Within r²SCAN, an O atom (bonded to 3 Ga; 2.83 Å from the defect) at an O vacancy holding one H (charge +1; as H on metal; the missing O was bonded to 3 Ga; nearest metals Ga at 1.7 Å, Ga at 2.1 Å, Ga at 2.3 Å, Ga at 3.3 Å and Ga at 3.3 Å) in Ga2O3 in the amorphous state (remark: such values missed their lab check; a learned potential made the glass) is found to have an oxygen-17 quadrupolar coupling C_Q of 6.16 MHz and a ηQ of 0.33.